DFT results

Ti4CuAg (space group P4/mmm)
functional: DFT (r2SCAN)
energy width ΔE of the hyperbolic window: 0.00 eV
⟨ε2^inter⟩ (800–2500 nm): 39

Ba2SrO3 (space group Fddd)
functional: DFT (r2SCAN)
average QTAIM charge of Ba: 1.47 e
average QTAIM charge of Sr: 1.55 e
average QTAIM charge of O: -1.50 e

Sr3Pd3Ga8 (space group C2/m)
functional: DFT (r2SCAN)
unscreened Drude plasma energy: 3.33 eV
minimum unscreened plasma energy over polarizations: 2.35 eV
energy of the lowest plasmon mode: 12.88 eV
quasi-static Q_LSPR (−ε1/ε2) at 633 nm: 0.35
solar absorptance at zero transmittance: 36 %
T_lum (film thickness 10 nm): 22 %

C17H20F2N4O3S (space group P1)
functional: r²SCAN+SOC
r2SCAN-calculated gap including spin-orbit effects: 3.19 eV

SrPtCuAs2 (space group P4/nmm)
functional: DFT (r2SCAN)
average atomic basin volume of strontium from Bader analysis: 18.0 Å^3
average atomic basin volume of platinum from Bader analysis: 22.7 Å^3
average atomic basin volume of copper from Bader analysis: 15.4 Å^3
average atomic basin volume of arsenic from Bader analysis: 20.8 Å^3

Rh2AuZn3 (space group P4/mmm)
functional: DFT (r2SCAN)
remark: metallic, and in good metals electrons carry most of the heat
bulk/shear modulus ratio: 2.76
P-wave velocity VP: 4.63 km s⁻¹
sound velocity vT (shear mode): 2.29 km s⁻¹
Debye-averaged speed of sound: 2.57 km s⁻¹
θD: 317 K
glass limit of κ_lat: 0.88 W/mK

Ho2OSeF2 (space group P63/m)
functional: DFT (r2SCAN)
cell volume per atom: 15.5 Å³/atom

SnGe2S6 (space group C2/c)
functional: r²SCAN+rVV10
electric field gradient (EFG) Vzz at tin nuclei: -4.44 ×10²¹ V/m²
ηQ(Sn): 0.72
electric field gradient (EFG) Vzz at germanium nuclei: 3.00 ×10²¹ V/m²
ηQ(Ge): 0.92
magnitude of CQ(Ge): 14.2 MHz
highest-frequency Ge NQR line: 2.20 MHz

ZrFe4In (space group F-43m)
functional: DFT (r2SCAN)
Zr-4d N(EF) per eV per Zr atom: 0.87
Fe-3d N(EF) per eV per Fe atom: 1.07
In-5s N(EF) per eV per In atom: 0.019
In-5p N(EF) per eV per In atom: 0.42

TaV2PtN (space group P4/mmm)
functional: DFT (r2SCAN)
formation energy from the elements: -0.94 eV atom⁻¹

Hf3Rh2CuGaAl2 (space group Amm2)
functional: DFT (r2SCAN)
formation energy from the elements: -0.76 eV atom⁻¹

C16H16N2O10Zn (space group P1)
functional: r²SCAN+rVV10
electron occupation of the 2p subshell per nitrogen atom: 3.0
band center ε_2p − E_VBM of occupied N states: -6.18 eV
electron occupation of the 1s subshell per hydrogen atom: 0.6
band center ε_1s − E_VBM of occupied H states: -5.66 eV
electron occupation of the 3d subshell per zinc atom: 9.9
band center ε_3d − E_VBM of occupied Zn states: -3.76 eV

K2TiSb2Se6 (space group C2/m)
functional: r²SCAN+rVV10
minimum titanium–selenium bond distance d_min: 2.59 Å
minimum antimony–selenium bond distance d_min: 2.82 Å
minimum potassium–selenium bond distance d_min: 3.24 Å

Co2Ni2Pt3 (space group C2/m)
functional: DFT (r2SCAN)
average atomic basin volume of cobalt from Bader analysis: 10.3 Å^3
average atomic basin volume of nickel from Bader analysis: 10.3 Å^3
average atomic basin volume of platinum from Bader analysis: 16.3 Å^3

NbRh (space group Amm2)
functional: DFT (r2SCAN)
formation energy from the elements: -0.43 eV atom⁻¹

Hf2TiNi4Ge4 (space group Immm)
functional: DFT (r2SCAN)
C11: 304 GPa
C12: 120 GPa
C13: 99.8 GPa
C22: 264 GPa
C23: 101 GPa
C33: 330 GPa

TmPdSn (space group Pnma)
functional: DFT (r2SCAN)
unscreened Drude plasma energy: 4.00 eV
minimum unscreened plasma energy over polarizations: 3.64 eV
energy of the lowest plasmon mode: 14.00 eV
solar absorptance at zero transmittance: 49 %
T_lum (film thickness 10 nm): 35 %
energy width ΔE of the hyperbolic window: 0.00 eV

TaNbW2B4 (space group Pmm2)
functional: DFT (r2SCAN)
plasma frequency ωp: 6.06 eV
rms band velocity at the Fermi level: 6.62 ×10⁵ m/s
product of resistivity and mean free path: 9.81 ×10⁻¹⁶ Ω m²
minimum plasma frequency: 5.17 eV
max. plasma freq.: 6.52 eV
ρ × λ (best axis): 8.47 ×10⁻¹⁶ Ω m²

CsNp2Cl6 (space group C2/m)
functional: r²SCAN+rVV10
minimum neptunium–chlorine bond distance d_min: 2.76 Å
minimum cesium–chlorine bond distance d_min: 3.41 Å

MnPd6Cu (space group P4/mmm)
functional: DFT (r2SCAN)
Mn-3d N(EF) per eV per Mn atom: 0.15
Pd-4d N(EF) per eV per Pd atom: 1.04
Cu-3d N(EF) per eV per Cu atom: 0.19

SrLa7Cu3ZnO16 (space group P1)
functional: r²SCAN shifted to the HSE06 gap
index of refraction at 589 nm along a principal axis tilted 13° from a: 1.42
index of refraction at 589 nm for light polarized 40° from the c-axis: 1.91
refractive index n at 21° from [010] (λ = 589 nm): 2.35

Th (space group Im-3m)
functional: DFT (r2SCAN)
CIE L*: 90
a* value: -2
b* coordinate in CIELAB colour space: 0.00
C*: 2

Sc3Bi (space group I4/mmm)
functional: DFT (r2SCAN)
DOS(EF) (with SOC): 0.56 per eV per atom

Sr2UZrO6 (space group P21/c)
functional: r²SCAN+U
splitting between the top valence band and the next same-spin band: 0.34 eV

BaSr8 (space group C2/m)
functional: DFT (r2SCAN)
remark: metallic, and in good metals electrons carry most of the heat
bulk/shear modulus ratio: 2.17
P-wave velocity VP: 2.52 km s⁻¹
sound velocity vT (shear mode): 1.35 km s⁻¹
Debye-averaged speed of sound: 1.50 km s⁻¹
θD: 117 K
glass limit of κ_lat: 0.20 W/mK

La2TiCo16 (space group R3m)
functional: DFT (r2SCAN)
product of resistivity and electron mean free path along the least favourable axis: 28.6 ×10⁻¹⁶ Ω m²
spin polarization of the current: 77 %

K4P4O8N4H4·4H2O (space group P21/c)
functional: r²SCAN+SOC
spin splitting ΔEVB: 0.00 meV
valence-band spin-splitting coefficient α: 0.00 eV Å
conduction-band spin splitting: 0.00 meV
k-linear conduction-band spin-splitting coefficient: 0.00 eV Å

AsP (space group C2/m)
functional: r²SCAN+rVV10
ε″ (interband, 0.5 eV): 0.13
ε″ (interband, 0.75 eV): 0.09
ε″ (interband, 1 eV): 0.07
ε″ (interband, 1.25 eV): 0.09
ε″ (interband, 1.5 eV): 0.17
ε″ (interband, 2 eV): 3.2

PdHfF6 (space group Fm-3m)
functional: GW (G₀W₀@r²SCAN)
computed bandgap: 6.13 eV

BaTeO3 (space group P21/m)
functional: DFT (r2SCAN)
C11: 82.7 GPa
C12: 41.2 GPa
C13: 29.7 GPa
C22: 87.7 GPa
C23: 24.6 GPa
C33: 79.5 GPa

Rb2AcTa2O7 (space group I4/mmm)
functional: DFT (r2SCAN)
DOS(EF) (with SOC): 0.09 per eV per atom

In2Ga7 (space group P-31m)
functional: DFT (r2SCAN)
reflection dip wavelength λ_dip: 660 nm
reflectance at the dip: 76 %